[r2SCAN meta-GGA] In4ScLuS8 (space group C2/m), -3% biaxial strain in the (010) plane: atomic volume = 23.4 A^3/atom
[PBEsol+SOC] Pd4CuGaP (space group P4/mmm): D(E) averaged from about 0.2 eV below to about 0.2 eV above EF = 0.443 states/eV per atom
[r2SCAN+rVV10] Mn3CrHf2 (space group R-3m), +1.5% uniaxial strain along [1-100], other dimensions held (remark: doubtful): computed band gap = 0.00 eV
[r2SCAN meta-GGA] AlCoIrTi (space group F-43m), at 16 GPa: lattice parameter a = 5.860 Å, crystal density = 10.76 g/cm3, average distance from each atom to its closest neighbor = 2.538 Å, minimum first-shell distance around Ti = 2.538 Å, longest Ti bond length in the first coordination shell = 2.538 Å, change in cell volume = -6.434 %